Simulation summary

Formula & System & Theory & Remark & Result \\
\hline
near-interface As vacancy at Al2O3 on As-terminated GaAs(001) & 9.4 Å into the GaAs from interface 1, the upper As-terminated (001) face of GaAs against Al2O3, at a site bonded to 4 Ga & HSE06 & one site in one model; a metastable level; the defect moves or rebonds away from this site; not converged with the cell's size; this method missed its lab check & ε(-1/-2) − E_VBM, GaAs 1.23 eV; depth of the (-1/-2) level below the GaAs conduction band minimum 0.02 eV; E_t − E_v (-1/-2), a-Al2O3 5.14 eV; (-1/-2) charge transition level below the CBM of amorphous Al2O3 0.29 eV; ε(-2/-3) − E_VBM, GaAs 0.69 eV; depth of the (-2/-3) level below the GaAs conduction band minimum 0.55 eV \\
vacant O site near the boundary between HfO2 and GaAs(110) & at 0.0 Å into GaAs off interface 1, the GaAs (110) upper face bordering HfO2, with bonds to 1 Ga and 1 Hf & TASK & one site in one model; one charge is only metastable; the same calculation in HSE06 missed its lab check & ε(+2/+1) − E_VBM, GaAs -0.11 eV; ε(+2/0) − E_VBM, GaAs -0.17 eV; ε(+1/0) − E_VBM, GaAs -0.22 eV \\